At the PBE0-D3(BJ)//ωB97X-D3(BJ) level, the gas-phase dissociation MoO2Cl2(SMe2) → MoO2Cl2 + Me2S (remark: not checked against measurements) shows a D_0 of 0.62 eV.
According to hybrid DFT (HSE06), the vacancy-magnesium pair (V(Zn)–Mg(Zn)) in indium gallium zinc oxide (InGaZnO4) in P2/m (Ga and Zn ordered in rows, charge -1, spin 1/2, about C1 symmetry, nucleus: Ga with 4 O at 1.82 to 1.89 Å, 2.39 Å from the atom with the most spin) (remark: this charge is never the stable one; the isotropic part lacks core polarization) has a smallest-magnitude principal value of the ⁶⁹Ga hyperfine tensor of -54.6 MHz, a middle principal value of A(⁶⁹Ga) by magnitude of -57.2 MHz and a largest-magnitude principal value of the ⁶⁹Ga hyperfine tensor of -58.5 MHz.
At the transition-state theory on rev-vdW-DF2//r2SCAN+rVV10 level, the reaction Mo(CO)6 → Mo(CO)5* + CO (neutral ligand's displacement) on OH-terminated α-cristobalite SiO2(101), 4.9 single SiOH/nm² (1.63 nm² slab cell) (remark: not checked against measurements) shows a common logarithm of the barrier-crossing frequency per free site, in s⁻¹, from the gas at 1 Torr and 100 °C of -12.0, a common logarithm of the barrier-crossing frequency per free site, in s⁻¹, from the gas at 1 Torr and 200 °C of -9.2, a common logarithm of the barrier-crossing frequency per free site, in s⁻¹, from the gas at 1 Torr and 300 °C of -7.4, a common logarithm of the barrier-crossing frequency per free site, in s⁻¹, from the gas at 1 Torr and 400 °C of -6.1, a log10 k (s⁻¹) for barrier crossing from the adsorbed state, 100 °C of -5.0 and a log10 k (s⁻¹) for barrier crossing from the adsorbed state, 200 °C of -1.3.
According to r2SCAN-D4//ωB97X-D3(BJ), the gas-phase dissociative ionization e⁻ + MoF5(NHMe) → MoF4(NHMe)⁺ + F + 2 e⁻ (remark: not checked against measurements) has a minimum energy thermochemically required for the reaction at 0 K of 12.44 eV.
According to optB88-vdW//rev-vdW-DF2, the Al(CH3)Cl2/Ni(111) adsorption system (remark: the same calculation in rev-vdW-DF2 missed its lab check; a bond is so stretched that an adsorbate may be little more than its pieces; some starts fell apart, so it may be short-lived) has an adsorption energy ΔE_ads (exothermic negative) of -1.77 eV and a formation energy ΔEf with respect to solid aluminum and gaseous CH4, HCl and H2 of -3.55 eV.
At the r2SCAN+rVV10 level, SiF2 on Si(111) whose top Si atoms each carry one H (adsorbed without dissociation, 0.87/nm²) shows a net Bader charge of the adsorbate of -0.05 e and a ΔE_vac on adsorption of 0.23 eV.
At the hybrid DFT (HSE06) level, a silicon atom occupying a carbon lattice site in tetraboron carbide (B4C) in Cm (at the 2a Wyckoff position with 6 B nearest neighbours, average distance 1.74 Å) shows an only thermodynamically stable charge state of 0.00 e.
According to RPBE//r2SCAN+rVV10, the reaction Si2H6(g) → Si2H5* + H* (dissociative adsorption) at the two atoms of one dimer (bare Si and bare Si) on bare Si(001)-2×1 surface with one P atom buried just below the reaction site (2.36 nm² slab cell) (remark: not checked against measurements) has an adsorption energy before reaction (negative if bound) of 0.12 eV and a reaction energy relative to the separated reactants of -1.71 eV.
At the DFT (r2SCAN) level, interstitial H in amorphous In-Ga-Sn-Zn oxide (In:Ga:Sn:Zn = 2:1:1:2) (H attached to Sn (1.78 Å) and a second Sn (1.92 Å), 2.49 Å from the closest O, charge state q = -1) (remark: a learned potential made the glass; this method's wavenumbers just missed their lab check) shows a top harmonic frequency among the H vibrations of 1855 cm-1 and a net charge on H by Bader partitioning of -0.45 e.
At the r2SCAN+rVV10 level, a C dangling bond on a top-layer C_Si antisite back-bonded to three C atoms near the polar-face SiO2/4H-SiC interface (model 4) (0.9 Å into the 4H-SiC from interface 1, the Si face, (0001), of 4H-SiC against SiO2, total charge 0, reaction: among the atoms of C• + NH3, a step that breaks Si-N and forms C-N) (remark: one path at one site in one model; not checked against measurements) shows a formation energy of the initial state from the neutral dangling bond and gas-phase NH3 of -0.03 eV.
According to r2SCAN-D4/SMD//B3LYP-D4, the cleavage of the Si-N bond in SiH2(NH2)-NHSiH3 (a model cluster for hydrogen-rich silicon nitride or polysilazane) by aqueous H3PO4 (3 additional explicit water molecules, 1 M etchant, associative mechanism) (remark: this method missed its lab check; no saddle was found, so a constrained structure stands in for it) has a G(TS3, Si-N breaking) − ΣG(isolated reactants) at 25 °C of -13.4 kJ/mol.
At the rev-vdW-DF2 level, the reaction CH2C(O)CHC(C)O* + O* → CHC(O)CHC(C)O* + OH* on Mo(111) (remark: not checked against measurements) shows a reaction energy at infinite separation of the adsorbed species of 0.74 eV.
At the HSE06-D3(BJ)//r2SCAN+rVV10 level, the reaction AsH2C(CH3)3(g) → AsHC(CH3)3* + H* (dissociative adsorption; AsHC(CH3)3 goes to the In atom and H to the P atom) at two bonded surface atoms (bare In and bare P) on pristine InP(110) (periodic cell with a 1.47 nm² cross section) (remark: not checked against measurements) shows a reactant adsorption energy (negative if bound) of -1.23 eV and a reaction energy relative to the separated reactants of -1.35 eV.
At the LAK on r2SCAN geometries level, a Ga atom (bonded to 5 O; to 4 O without the defect; 2.64 Å from the defect) at interstitial H (charge -1; as a hydroxyl; nearest metals Ga at 2.4 Å, In at 2.6 Å, Ga at 2.6 Å, In at 3.0 Å and Zn at 3.1 Å) in amorphous In-Ga-Zn oxide (In:Ga:Zn = 2:3:1) (remark: such values missed their lab check; a learned potential made the glass; metals trap two of the electrons, and in HSE06 such forms are almost never as stable as charge +1) shows a gallium-71 quadrupolar coupling C_Q of 27.4 MHz.
According to DFT (r2SCAN), an O atom (bonded to 3 Ga; 2.81 Å from the defect) at an O vacancy holding two H (charge 0; as two H on metals; the missing O was bonded to 1 In and 2 Ga; nearest metals Ga at 1.8 Å, In at 2.1 Å, Ga at 2.9 Å, Ga at 3.0 Å and Ga at 3.3 Å) in amorphous In-Ga oxide (In:Ga = 1:1) (remark: such values missed their lab check; a learned potential made the glass; includes a lasting rearrangement of the glass) has a ¹⁷O quadrupolar coupling constant C_Q of 6.11 MHz and an EFG asymmetry parameter η of 0.55.
At the PBE0-D3(BJ)/SMD//B3LYP-D4 level, Sn-O bond breaking by HF2⁻(aq) in SnO2 modeled as a Sn(OH)3-OSn(OH)3 cluster (3 additional explicit water molecules, 1 M etchant, pathway in which the metal first binds the incoming group) (remark: this method missed its lab check; the metal has fewer neighbors than in many solids, so may react far more easily than its film; the metal may hold too few waters; ωB97M-V's barriers on metals are below measured ones; forms with a further bridge, which can be much lower, were left out) shows an activation free energy at 25 °C (largest rise from the reactants or any earlier minimum) of 42.6 kJ/mol and a per-bond log10 TST rate (rate in s⁻¹) for 1 M etchant at T = 25 °C of 5.3.
According to hybrid DFT (HSE06), vanadium (V, which isn't a vacancy) on Si's site in beta-Si3N4 in P63/m (net spin 0 μB at charge +1 and 1 μB at charge 0) (remark: such values missed their lab check) has a PL FWHM (0 K, electron capture, initial charge +1) of 0.63 eV.
At the HSE06-D3//r2SCAN+rVV10 level, C2H4 adsorbed on amorphous Al2O3 with 7.2 F per nm² (coverage 0.90 per nm², intact) (remark: not checked against measurements; one small patch, and a learned potential made the glass; the surface is metastable, as it has a lower form) shows an adsorbate binding energy Eb (more negative = stronger binding) of -0.76 eV.
At the ωB97M(2)//PBE0-D3(BJ) level, the gas-phase reaction TiEt4 + H2S → TiEt3(SH) + C2H6 (remark: not checked against measurements; the barrier from the reactants' complex may be much higher) shows a Δ‡H (one step, 298 K, from separated reactants) of 28.1 kJ/mol.
At the PBEsol + Boltzmann transport with a constant mean free path level, La5Pb3As in P6_3/mcm (r2SCAN-relaxed structure) (remark: the same calculation in r2SCAN missed its lab check; its Fermi surface is small, so slight doping could change this greatly; the mean Hall coefficient's sign depends on the scattering that is assumed) shows a Hall carrier density at 295 K from the absolute value of the average Hall coefficient of 0.0805 ×10²² cm⁻³ and a Hall mobility μH at 295 K per nanometer of mean free path of 4.38 cm² V⁻¹ s⁻¹.
According to DFT-PBEsol, the monoclinic P21/c phase of Hf0.5Zr0.5O2 with 3.12 cat.% Ge and an uncompensated O-vacancy site fraction of 1.56% (fully relaxed, single Zr16Hf15GeO63 SQS) (remark: not checked against measurements) has a total energy relative to the ferroelectric orthorhombic phase (Pca21) of -43.7 meV per formula unit.
According to HISS, an unsaturated bond on a Ge atom bonded to three other Ge atoms, close to the interface of GeO2 on Ge(001) (1.4 Å from interface 2 on the Ge side) (remark: one site in one model; shallow levels aren't counted) has a stable charge state q for EF = EV (Ge) of 0.00 e and a most stable charge state for a Fermi level at the Ge conduction-band edge of -1 e.
According to RPBE, Pt2Si in I4/mmm (remark: not checked against measurements) has a (ħω_p,a)² of 34.8 eV² and a (ħω_p,c)² of 79.4 eV².
According to scalar-relativistic LDA, a single gas-phase pair of neutral As and In atoms (lowest electronic state found, relative to the separated-atom limit) (remark: not checked against measurements) has an interaction energy ΔE_int at 2.2 Å of -1.937 eV and an interaction energy ΔE_int at 2.4 Å of -2.397 eV.